Computed values

When an O atom (bonded to 4 Zn; 2.86 Å from the defect) at an O vacancy with one H 3.8 Å away (charge -1; as H on metal; the missing O was bonded to 1 In, 1 Ga and 2 Zn; the metals nearest to the vacant site are Zn at 1.6 Å, In at 1.6 Å, Zn at 2.1 Å, Zn at 2.4 Å and Ga at 2.9 Å) in amorphous In-Ga-Zn oxide (In:Ga:Zn = 1:1:4) is calculated with DFT-r2SCAN (remark: such values missed their lab check; a learned potential made the glass; it may ionize in a larger cell; metals trap two of the electrons, and in HSE06 such forms are almost never as stable as charge +1), the C_Q (e²qQ/h) of ¹⁷O is -2.54 MHz and the electric field gradient asymmetry parameter is 0.62.
When a shorted capacitor of polar (Pca21) ZrO2 (001) between W(110) electrodes (8 cation planes thick, bcc W strained to fit the film, abrupt single-domain model, polarization counted from cubic fluorite, with 1/2 O removed and 1/2 N added for each outermost cation at its top interface, polarized toward the top interface) is calculated with RPBE on r²SCAN+rVV10 geometries (remark: not checked against measurements; includes any change in the interface's reconstruction), the energy change from the stoichiometric interface (relative to O2 and N2 at 0 K, uncorrected) is 1.95 eV per O replaced.
When a C atom (bonded to 2 H and 2 C; one of 2 alike) of intact adsorbed butanal on clean Co(0001) (coverage 1.19 × 10¹⁴ cm⁻²) is calculated with r²SCAN+rVV10, the C-H bond distance is 1.09 Å, the shortest C–C bond is 1.52 Å, the max. C-C bond distance is 1.53 Å and the height z (z = 0 at the top heavy atom of the adsorbate-free surface) is 4.1 Å.
When Zn at the Σ5 (310)[001] symmetric tilt grain boundary in bcc W (substituting on the most compressed W site, one solute atom per 0.79 nm²) is calculated with DFT-r2SCAN (remark: this method missed its lab check), the ΔE_seg (bulk W substitutional reference, negative = exothermic segregation) is 0.08 eV.
We ran RPBE//r²SCAN+rVV10 on the reaction O-AlMe2* + MeOH → O-AlMe(OMe)* + CH4 (co-reactant's ligand exchange; following O-H* + AlMe3 → O-AlMe2* + CH4; the grafted Al is bonded to one O and one OH of the surface) on (101) face of α-cristobalite (SiO₂) bearing 4.9 single silanols (≡Si–OH) per square nanometre (simulation cell of area 1.63 nm²) (remark: r2SCAN+rVV10 missed its lab check on barriers) and found that its reaction barrier with respect to the adsorbed initial state is 0.75 eV, its energy of the transition state with respect to the infinitely separated reactants is 0.33 eV and its reverse activation energy relative to the adsorbed products is 1.37 eV.
We ran r²SCAN molecular dynamics on a recoiling N atom in GaN in P63mc (wurtzite structure, bonded to 4 Ga, 192-atom cell at 0 K, kicked about 3° off [10-10], 59° from pointing at a bonded neighbour, on a line that passes 0.5 Å from the Ga atom 3.7 Å ahead) and found that its maximum displacement of the primary knock-on atom after a recoil of 11.9 eV is 2.24 Å, its maximum displacement of the primary knock-on atom after a recoil of 14.3 eV is 3.25 Å, its maximum displacement of the primary knock-on atom after a recoil of 17.2 eV is 3.44 Å, its maximum displacement of the primary knock-on atom after a recoil of 18.8 eV is 4.04 Å and its maximum displacement of the primary knock-on atom after a recoil of 20.6 eV is 5.12 Å.
When a surface O atom (bonded to H and 2 Al; donating an H bond to O; level with the adsorbate-free surface's top heavy atom) beside reacted acetic acid (split into C2H3O2 (on Al) and H (on O)) on clean amorphous Al₂O₃ surface (coverage 0.90 × 10¹⁴ cm⁻²) is calculated with r²SCAN on r²SCAN+rVV10 geometries (remark: one small patch, and a learned potential made the glass; other products may be lower), the ground-state Bader charge of O is -1.54 e and the Bader charge of O with the core hole (hole charge included) is -0.90 e.
We ran DFT-PBEsol on N1 V1 in No. 225 (tensile loading in the [100] direction, uniaxial stress state) (remark: the same calculation in r2SCAN missed its lab check; in r2SCAN the structure is unstable, or nearly so, even before it's strained; earlier instabilities weren't tested) and found that its ideal tensile strength (ITS, first local maximum in true stress) is 34.5 GPa.
We ran r²SCAN-D4//ωB97X-D3(BJ) on the gas-phase dissociation As(OH)(OiPr)2 → As(OiPr)2 + OH (remark: not checked against measurements) and found that its energy required to break the bond at T = 0 K is 3.77 eV.
We ran rev-vdW-DF2//r²SCAN+rVV10 on the reaction Hf(CF3COO)4* → Hf vacancy + Hf(CF3COO)4(g) at a top Hf atom (originally bonded to 6 F; already out on the surface, 6.3 Å from its lattice site) on fluorinated monoclinic HfO2(-111), with 18.3 F per nm² (in a rebuilt form of the surface, 1.31 nm² cell) (remark: not checked against measurements; crowded by its periodic images; includes a rearrangement of the surface; the surface has many rebuilt forms, and lower ones may exist; the surface is metastable, as it has a lower form) and found that its E_des of the etch product is 3.75 eV.
When the reaction Si2H6* → SiH3SiH2* + H* on Ir(211) precovered with 12.8 F per nm² (1.09 nm² cell) is calculated with optB88-vdW//rev-vdW-DF2 (remark: the same calculation in rev-vdW-DF2 missed its lab check on clean surfaces' barriers; the layer rearranges into a higher form than its reference, and a lower one may exist; a pose with a barely broken bond is lower; an adsorbed state may be short-lived; it may split as it lands; the barrier may be too low, as DFT didn't follow the whole path; an earlier saddle may be higher), the energy barrier for the surface reaction from the adsorbed initial state is 0.36 eV.
We ran RPBE//r²SCAN+rVV10 on the reaction N(surface) + 2 H2O(g) → 2 O(surface) + NH3(g) + 1/2 H2(g) on initially bare ZrN(100) after substitution of 9.5 N per nm², each by 2 O (cell area 0.84 nm²) (remark: not checked against measurements; a rebuilt layer, which a real surface needn't reach; the slab may be too thin) and found that its cumulative average reaction energy up to this coverage, starting from zero is -2.54 eV and its avg. reaction energy, initial coverage 7.2 nm⁻², final coverage as stated is -2.66 eV.
When gaseous Al(iPr)Cl (name: chloro(isopropyl)aluminium) is calculated with binary-encounter-Bethe (BEB) theory on G0W0 levels//ωB97X-D3(BJ) (remark: this method missed its lab check), the maximum total electron-impact ionization cross section is 15.9 Å².
We ran r²SCAN+rVV10 on the perovskite phase of PbTiO₃ ((111)-oriented film under -2% biaxial strain, space group P1, pseudocubic axes with a ≤ b ≤ c) (remark: not checked against measurements; functionals give different space groups; one mode may be slightly unstable) and found that its average Ti polar off-centering along a is 0.079 Å, its average b-axis polar displacement of titanium atoms is 0.095 Å and its average Ti polar off-centering along c is 0.206 Å.
We ran HSE06 ΔSCF on an O atom (bonded to 1 Si at 1.62 Å and 1 Hf at 1.96 Å with an angle of 141°; 3.8 Å from the defect's centre; 0.7 Å into the amorphous SiO2 from the interface) at interstitial O (charge -2; 1.1 Å into the amorphous HfO2 from the interface) in a stack of amorphous HfO₂ film on amorphous SiO₂ (remark: atoms' shifts narrowly missed their lab check; one small model of the interface; includes this model's interface dipole) and found that its ΔE_B(O 1s) referenced to the average line position inside the a-HfO₂ layer without the defect is 0.13 eV.
We ran r²SCAN+rVV10//rev-vdW-DF2 on the reaction Al(Me-amd)I* → Al(Me-amd)* + I* on Al/Cu-terminated θ-CuAl2(101) (Me-amd: N,N'-dimethylacetamidinate) (remark: the same calculation in rev-vdW-DF2 missed its lab check) and found that its energy barrier for the surface reaction from the adsorbed initial state is 0.21 eV.
We ran DD-PBE0 on HSE06 geometries on a defect pair of Cl substituting for C and Ti substituting for Si in 4H-SiC in No. 186 (4H polytype, charge +2, spin 1/2, on the quasi-cubic site of C and the quasi-cubic site of Si, about Cs symmetry, nucleus: Cl with 3 Si at 2.28 to 2.31 Å and 1 Ti at 2.42 Å, part of the defect, 2.42 Å from the atom with the most spin) and found that its C_Q(³⁵Cl) is 6.88 MHz and its site spin magnetisation (Voronoi-cell integration) is 0.032 electrons.
When La substituting for Sn in ordered inverse spinel Zn₂SnO₄ in No. 91 is calculated with DFT-r2SCAN (remark: this charge state isn't settled), the Bader charge of the La atom in charge state +1 is 2.06 e.
When polar orthorhombic (Pca21) Hf0.5Zr0.5O2 with Y on 3.12% of the cation sites and P on 3.12% of the cation sites (stress-free, one quasi-random Hf15Zr15YPO64 cell, uniform polarization reversal through the tetragonal structure) is calculated with r²SCAN+rVV10, the average displacement of the anions with respect to the cations is 0.458 Å and the effective anion charge averaged over the switching path is -1.93 e.
When Sb substituting for Mg in Mg1 O1 (in the q = +1 charge state) is calculated with HSE06 (partly with r²SCAN force constants) + T-matrix (remark: not checked against measurements; the defect's scattering is probably a little low; a charged defect's resonance can depend on the cell's size), the frequency of the lowest phonon-scattering resonance, sharp or broad, determined from scattering phase shifts is 4.2 THz.
When the etch step H2O2(g) → H2O (near the surface, with no covalent bond to it) + O (on the site's own Si and its neighbour Si), with the surface's Si-Si (the named bond) parted (the first reaction of H2O2 near the Si-Si chain bond of (*Si)(*SiH)2Si(OH)) on Si(110) surface with each topmost Si atom bonded to one H atom (in-plane cell area of 1.25 nm²) is calculated with r²SCAN+rVV10 (remark: its k-points omit Γ, so the gap may be too wide), the highest occupied level of the slab relative to the vacuum level before reaction is -5.38 eV and the E_LUMO − E_vac of the slab before reaction is -3.31 eV.
We ran DFT-r2SCAN on As1 In1 in No. 216 (tensile loading in the [221] direction, uniaxial stress state) and found that its energy relative to the unstrained structure at 15% tensile strain is 135.6 meV/atom, its energy relative to the unstrained structure at 17.5% tensile strain is 174.7 meV/atom, its energy relative to the unstrained structure at 20% tensile strain is 215.0 meV/atom, its energy relative to the unstrained structure at 22.5% tensile strain is 255.1 meV/atom and its energy relative to the unstrained structure at 25% tensile strain is 292.2 meV/atom.
We ran ωB97M-V/SMD//B3LYP-D4 on the aqueous cleavage of the Si-Sb bond of SiH2(OH)-SbH2 (a cluster model of antimony-doped silicon) by water (helped by NH3) (extra explicit waters: 3, etchant: 1 M, mechanism: associative) (remark: this method missed its lab check) and found that its ΔG of the reactant complex vs. separated reactants (25 °C) is 18.3 kJ mol⁻¹, its Gibbs free energy difference ΔG at 25 °C of transition state 1 (Si-O formation accompanied by H transfer) with respect to the sum of the isolated reactants is 48.8 kJ mol⁻¹, its Gibbs energy change from the separated reactants to the first intermediate (adduct) at 25 °C is 42.4 kJ mol⁻¹, its G(TS2) − G(separated reactants) for the Si–Sb bond-breaking step at 25 °C is 54.7 kJ mol⁻¹, its ΔG of the second intermediate vs. separated reactants (bond broken, new group bound to the center, 25 °C) is -10.0 kJ mol⁻¹ and its ΔG(separated reactants → H-transfer TS3) at 25 °C is 17.9 kJ mol⁻¹.
We ran DD-RSH-CAM + a hydrogenic model with r²SCAN's band mass on Y substituting for Mg in Mg1 Se8 Zn7 in No. 216 (atomically ordered alloy) (remark: this method missed its lab check) and found that its transition level ε(0/+1) measured from the VBM is 3.18 eV and its transition level ε(0/+1) measured down from the CBM is 0.02 eV.